{"compound": "the product complex of the gas-phase silylation Co(CH2CHCH2)(CO)3 + Si2Cl6 → Co(SiCl3)(CO)3 + SiCl3CH2CHCH2", "system": "singlet", "method": "PBE0-D3(BJ)//ωB97X-D3(BJ)", "remark": "not checked against measurements", "enthalpy change from the free reactants at 298 K [kJ/mol]": -103.2}
{"compound": "adsorbate-free Co(0001)", "system": "band of the C-H stretch of CH bonded to two C and two Co (one mode per cell) at the reacting site after the step aniline → NHPh* + H* (aniline dissociates at a bond to H), 0.8 nm² cell", "method": "r²SCAN+rVV10", "remark": "the product may have lower forms", "mean length of the bonds involved in the stretch [angstrom]": 1.099, "axial component of the bond's Cartesian interatomic force constant [eV/Å²]": 28.8}
{"compound": "monolayer H-WTe2 on a polar monolayer of α-In2Se3-type Ga2S3", "system": "1×1 on 1×1 cells, the polar layer strained to fit", "method": "r²SCAN+rVV10", "remark": "not checked against measurements", "biaxial strain of the α-In2Se3-type Ga2S3 layer [%]": -1.45, "magnitude of the vacuum-level difference across a freestanding α-In2Se3-type Ga2S3 layer on this lattice [V]": 1.638, "biaxial strain of the H-WTe2 layer [%]": 0.00}
{"compound": "the reaction Zr(N(CH3)2)3* → Zr(N(CH3)2)2* + N(CH3)2* on Al-terminated D023-ZrAl3(110)", "method": "rev-vdW-DF2", "remark": "this method missed its lab check", "activation energy from the adsorbed reactant [eV]": 0.94}
{"compound": "wurtzite GaN", "system": "K substituting for Ga (KGa), charge -1, spin 1/2, about Cs symmetry, nucleus: Ga with 4 N at 1.93 to 1.96 Å, 1.96 Å from the atom with the most spin", "method": "PBEsol on HSE06 geometries", "CQ(⁶⁹Ga) [MHz]": 16.0, "net unpaired spin inside the atomic Voronoi polyhedron [electrons]": -0.001}
{"compound": "alpha-Al2O3", "space_group": "R-3c", "system": "Ca on Al's site next to Cl on O's site, in its lowest form at each charge", "method": "HSE06", "remark": "the supercell may bias an open shell's anisotropy; not checked against measurements", "lowest principal value of the force dipole tensor at defect charge q = +2, Fermi level at the top of the valence band (positive when it dilates the crystal) [eV]": 27.9, "P2 (principal elastic dipole components ordered P1 ≤ P2 ≤ P3, positive = expansive), q = +2, EF = E_VBM [eV]": 37.0, "elastic dipole tensor, max. principal value (q = +2, EF at VBM, > 0 for expansion) [eV]": 51.6}
{"compound": "reaction Mo(CH2CHCH2)Cp(CO)2* → Mo(CH2CHCH2)(CO)2* + (Cp)* on Mo(321) precovered with 1.8 CH2CHCH2 per nm²", "system": "1.67 nm² cell", "method": "harmonic transition-state theory on r²SCAN+rVV10//rev-vdW-DF2", "remark": "the same calculation in rev-vdW-DF2 missed its lab check on clean surfaces' barriers; the layer rearranges into a higher form than its reference, and a lower one may exist; the search may have missed a lower arrangement of the layer; may be too fast, as any rise to the separated fragments isn't counted", "base-10 logarithm of the reaction probability per incident gas molecule at 300 °C, if not blocked by the layer": 0.0}
{"compound": "HfO2/SiO2/Si0.75Ge0.25(001) (channel strained to Si)", "system": "O atom (bonded to 1 Si at 1.57 Å and 1 Hf at 2.10 Å with an angle of 139°; 2.6 Å from the defect's centre; 1.8 Å into the amorphous SiO2 from the SiO2/HfO2 interface nearest the channel's lower face) at interstitial H (charge -1; 2.0 Å into the amorphous SiO2 from the Si0.75Ge0.25/SiO2 interface at the channel's lower face) in a stack", "method": "PBEsol ΔSCF on HSE06 geometries", "remark": "atoms' shifts narrowly missed their lab check; one small model of the interface; the alloy is an ordered stand-in; atoms move off their sites", "ΔEB(O 1s) relative to the average inside the defect-free amorphous SiO2 on the upper channel surface [eV]": -1.76, "initial-state component of the O 1s BE shift with respect to the mean line in the undefected amorphous SiO2 on the channel's upper face [eV]": -1.28, "final-state contribution to the O 1s core-level shift, referenced to the mean line in the defect-free amorphous SiO2 on the channel's upper face [eV]": -0.48}
{"compound": "bare Au(111) substrate", "system": "ordered monolayer of the thiol C11H22S (R-SH → RS* + ½ H2, R = undec-10-enyl), 3.92 molecules per nm², 2 per cell", "method": "rev-vdW-DF2", "remark": "not checked against measurements; without the herringbone reconstruction", "substrate work function before coating [eV]": 5.49}
{"compound": "luzonite Ga0.75Al0.25As", "system": "Ta interstitial (Ta_i), an ordered alloy", "method": "r²SCAN with HSE06 band edges", "remark": "a lower state may be missing", "ZPL for capture of a valence-band hole (initial charge state +1) [eV]": 0.84, "reorganisation energy λ for hole capture by a centre of charge +1 [eV]": 0.17, "mean phonon energy of the q → q + 1 hole-capture transition with q = +1 [meV]": 23, "lower bound on the Huang–Rhys factor S for hole capture in charge state +1": 7.5, "ΔEb (classical, nonradiative hole capture, q = +1) [eV]": 0.65, "300 K emission peak width (FWHM) for capture of a VBM hole by the +1 charge state [eV]": 0.23}
{"compound": "alpha-quartz SiO2", "system": "Cu interstitial next to B substituting for Si (Cu_i–B_Si), net spin 1 μB at charge -1 and 0 μB at charge -2, in a metastable form at charge -2", "method": "r2SCAN", "remark": "one charge is never the lowest (negative U); this method missed its lab check", "trap level Et − Ev (-1/-2) [eV]": 5.58, "trap depth Ec − Et (-1/-2) [eV]": 1.03}
{"compound": "Ni2Si", "space_group": "Pnma, orthorhombic", "system": "freestanding NW (wire axis ∥ [010], D = 0.57 nm), 9 atoms per repeat, as Ni6Si3, 300 K, current along the wire", "method": "r2SCAN", "remark": "not checked against measurements; magnetic here, unlike the bulk, perhaps spuriously; functionals differ widely on its moments; another spin state competes", "ballistic Landauer conductance at μ − EF = -0.2 eV [G₀]": 1.96, "ballistic Landauer conductance at μ − EF = -0.1 eV [G₀]": 1.69, "ballistic Landauer conductance at μ − EF = +0.1 eV [G₀]": 2.96, "ballistic Landauer conductance at μ − EF = +0.2 eV [G₀]": 2.09}
{"compound": "H_i in the interfacial region of SiO2 on Si(111)", "system": "2.0 Å into the amorphous SiO2 from interface 1, bonded to 1 O at charge +1, bonded to 1 Si at charge -1", "method": "HSE06", "remark": "one site in one model; its rebonding leaves an atom further out short of a bond; the defect moves or rebonds away from this site; its depth differs with its charge; this method missed its lab check", "effective Hubbard correlation energy U of the defect at charge 0 [eV]": 0.39}
{"compound": "InP", "space_group": "P63mc", "system": "wurtzite structure, in shear on (0001) along [1-100], other stresses relaxed", "method": "r2SCAN", "normal strain εn across the shear plane at γ = 1.4% [%]": 0.0, "normal strain εn across the shear plane at γ = 3.5% [%]": 0.0, "normal strain εn across the shear plane at γ = 7% [%]": 0.0, "normal strain εn across the shear plane at γ = 10.5% [%]": 0.0, "normal strain εn across the shear plane at γ = 14% [%]": 0.0, "normal strain εn across the shear plane at γ = 17.5% [%]": 0.0}
{"compound": "Sb-doped 2H-WSe2 (P63/mmc) with 2.08% of Se sites substituted (6.7×10²⁰ cm⁻³)", "system": "bulk layered crystal, periodic array of neutral dopants, at the undoped r2SCAN+rVV10 lattice, site symmetry 3m", "method": "r²SCAN+rVV10", "remark": "not checked against measurements", "mean Sb nearest-neighbour bond length [angstrom]": 2.737, "off-centre displacement of antimony [angstrom]": 0.27, "mean undoped-host bond length at the substitution site [angstrom]": 2.533}
{"compound": "one Ge interstitial in phosphorus-doped silica glass with one P per eight Si", "system": "charge 0, mean over cells", "method": "DD-PBE0 on r²SCAN geometries", "remark": "not checked against measurements; the glass is a bond-switching model; a lower path may be missing", "ΔE‡ for 10 Å migration from the lowest-energy site [eV]": 2.67}
{"compound": "vacuum-separated ZrO2 (011) slab containing 8 cation planes and constructed from the non-centrosymmetric orthorhombic structure (space group Pca2_1)", "system": "polar axis c, with 1 × (3 O replaced by 2 N) on each face per 38 Å² cell", "method": "one-shot HSE06 on r²SCAN+rVV10 orbitals and geometries", "remark": "not checked against measurements; the k-mesh can miss a band edge", "electron affinity of the P+ face measured from the bulk EC [eV]": 1.51, "depth of the bulk conduction band minimum below the vacuum level of the negative polar face [eV]": 2.07}
{"compound": "monoclinic HfO2", "system": "F substituting for O next to Ca substituting for Hf (FO–CaHf), charge 0, spin 1/2, on the O site with 3 Hf at a mean 2.08 Å, about C1 symmetry, nucleus: Hf with 7 O at 2.04 to 2.24 Å, 3.19 Å from the atom with the most spin", "method": "r²SCAN on HSE06 geometries", "remark": "this charge is never the stable one; the isotropic part lacks core polarization", "A_iso(¹⁷⁷Hf) [MHz]": -6.50, "dipolar ¹⁷⁷Hf hyperfine coupling constant T (A∥ = a_iso + 2T) [MHz]": -0.28}
{"compound": "the gas-phase oxygen transfer Pt(CH3)2(CO) + N2O → PtO(CH3)2(CO) + N2", "method": "ωB97X-D3(BJ)", "ΔS‡ (298 K, 1 bar, singlet path, vs. separated reactants) [J/(mol K)]": -133.9, "change in zero-point energy on going from the free reactants to the singlet transition state [kJ/mol]": -6.2}
{"compound": "surface step Al(CH3)2Cl2* + Cu* → Al(CH3)Cl2* + Cu(CH3)* on the Al/Cu-terminated (001) surface of η2-CuAl, indexed with axes b < c < a", "method": "rev-vdW-DF2", "remark": "the saddle is only one stage's, and another may be higher; DFT didn't follow the whole path", "dTS(Al-C), breaking bond [angstrom]": 2.26, "C-Cu separation at the saddle point for the nascent bond [angstrom]": 2.03, "absolute value of the transition-state imaginary frequency, frozen slab [cm-1]": 48, "total net Bader charge of the adsorbed species in the TS geometry [e]": -1.37, "ZPE correction to Ea,fwd [eV]": -0.01}
{"compound": "the second intermediate in the aqueous cleavage of the In-As bond of In(OH)2(H2O)-AsH2 (a cluster model of InAs) by HF", "system": "4 further explicit waters, etchant at 1 mol/L, a path on which the metal first binds the new group; at this point: with the bond whole and a new group other than water on the metal", "method": "B3LYP-D4/C-PCM", "In-As bond distance (bond to the leaving group) [angstrom]": 2.804, "new In–F bond length [angstrom]": 2.086, "new bond–leaving group bond angle [°]": 176}
{"compound": "adsorbed Cu monomer on compressively strained Ti(0001) (3%, biaxial)", "method": "transition-state theory on PBEsol", "remark": "not checked against measurements; the program warned about an electronic state; the clean slab's structure differs between functionals; only a scale, as the barrier is under 3 kT", "site-to-site jump frequency per path along the easiest direction at 25 °C [s⁻¹]": 2.6e+11, "site-to-site jump frequency per path along the easiest direction at 100 °C [s⁻¹]": 3.8e+11, "site-to-site jump frequency per path along the easiest direction at 250 °C [s⁻¹]": 5.9e+11, "site-to-site jump frequency per path along the easiest direction at 400 °C [s⁻¹]": 7.5e+11}
{"compound": "4H-SiC", "space_group": "P63mc", "system": "Ta on C's site, 4H polytype, quasi-cubic (k) C site, charge +2, 1 unpaired electron, Ta relaxed off the site, no free-carrier scattering, 1e20 defects/cm³, averaged over directions", "method": "HSE06 (partly with r²SCAN force constants) + T-matrix and Boltzmann transport", "remark": "the same calculation in r2SCAN missed its lab check on dopants that give free carriers; the defect's scattering is probably a little low; leaves out scattering by the defect's spin or reorientation; from a small supercell, whose images affect the defect strongly", "κ_lat at 300 K with the defect modeled as a pure force-constant perturbation [W/(m K)]": 195}
{"compound": "fluorinated rutile SnO2(110) (9.3 F/nm²)", "system": "ligand transfer F* + HBr → Br* + HF, which hands Br to a top Sn atom (originally bonded to 5 O and 1 F), 1.29 nm² cell", "method": "HSE06-D3(BJ)//r²SCAN+rVV10", "remark": "not checked against measurements; sensitive to the slab's thickness", "energy of adsorption before the reaction step (negative if bound) [eV]": -0.35, "overall reaction energy, separated reactants to separated products [eV]": -0.58, "reaction energy with products still adsorbed, relative to the separated reactants [eV]": -0.87, "E_des of the gaseous product [eV]": 0.29}
{"compound": "added W atom in organosilicate glass (SiCOH), methyl-to-silicon ratio 2:3", "system": "mean over cells' lowest sites", "method": "HSE06 on r²SCAN geometries", "remark": "not checked against measurements; the glass is a bond-switching model", "trap level Et − Ev (+2/+1) [eV]": 2.06, "trap level Et − Ev (+1/0) [eV]": 3.35}
{"compound": "sinoite (Si2N2O)", "system": "Bi substituting for Si (BiSi), net spin 1 μB at charge 0 and 0 μB at charge -1", "method": "HSE06", "remark": "such values missed their lab check", "Franck–Condon relaxation energy in charge state 0 after a vertical transition from charge state -1 [eV]": 1.07, "HR factor, q = 0, starting at the q = -1 geometry": 53, "ħΩ (charge 0, 0/-1 configuration coordinate) [meV]": 16, "Franck–Condon relaxation energy in charge state -1 after a vertical transition from charge state 0 [eV]": 1.13, "HR factor, q = -1, starting at the q = 0 geometry": 42, "ħΩ (charge -1, 0/-1 configuration coordinate) [meV]": 22}
{"compound": "cluster of 3 Fe atoms on a single layer of 1T-SnS2", "system": "lowest form found, including any reaction with the surface", "method": "r²SCAN+rVV10", "remark": "an atom lies within the surface; it reacts with the surface, and a lower structure may well be missing", "shortest Fe-Fe distance in the cluster [angstrom]": 2.45, "shortest bond length to surface S [angstrom]": 2.22, "qB(cluster) [e]": 1.99, "sum of the Hirshfeld spin moments of the cluster atoms [μB]": 0.0, "energy to detach the cluster from the support with its shape held frozen (positive if bound) [eV]": 9.81}
{"compound": "InF3 (01-12) surface", "system": "ligand transfer F* + SiCl2(CH3)2 → Cl* + SiFCl(CH3)2, which hands Cl to a top In atom (originally bonded to 6 F), 1.17 nm² cell", "method": "RPBE//r²SCAN+rVV10", "remark": "r2SCAN+rVV10 missed its lab check on barriers; a more strongly bound state lies off this path", "overall activation barrier including product desorption (maximum energy increase from any state to a subsequent one) [eV]": 0.62}
{"compound": "BiSbTe3", "space_group": "P2/m", "system": "Ag on Bi's site, an ordered alloy", "method": "HSE06", "closest silver–tellurium distance, charge state -2 [angstrom]": 2.76, "off-center distance of the Ag dopant, charge state -2 [angstrom]": 0.89}
{"compound": "amorphous In-Ga-Zn-O (In:Ga:Zn = 1:3:6)", "system": "O atom (neighbours Zn at 1.95 Å (which has 4 O), In at 2.11 Å (6 O), In at 2.13 Å (5 O)), defect-free, quenched sample 7", "method": "LAK ΔSCF on r²SCAN geometries", "remark": "not checked against measurements; a learned potential made the glass", "O 1s BE shift vs. mean O BE of the defect-free film [eV]": -1.22}
{"compound": "gaseous SiF3(hmds)", "system": "name: (bis(trimethylsilyl)amino)trifluorosilane", "method": "binary-encounter-Bethe (BEB) theory on G0W0 levels//ωB97X-D3(BJ)", "remark": "not checked against measurements", "total ionisation cross section σ_ion for 10 eV electrons [Å²]": 0.00463, "total ionisation cross section σ_ion for 12 eV electrons [Å²]": 0.524, "total ionisation cross section σ_ion for 15 eV electrons [Å²]": 2.90, "total ionisation cross section σ_ion for 20 eV electrons [Å²]": 9.85, "total ionisation cross section σ_ion for 30 eV electrons [Å²]": 20.6, "total ionisation cross section σ_ion for 50 eV electrons [Å²]": 29.7}
{"compound": "the reactant complex of the gas-phase abstraction Al(CH3CH(CH3)O)(CH3)2 + Cl → Al(CH3CH(CH3)O)(CH2)(CH3) + HCl", "system": "doublet", "method": "ωB97X-D3(BJ)", "r(C–H) of the scissile bond [angstrom]": 1.09, "C-H Mayer bond order (bond broken by the reaction)": 0.94, "Cl–H distance (bond formed in the reaction) [angstrom]": 3.29, "Mayer bond order of the new Cl–H bond made by the reaction": 0.00}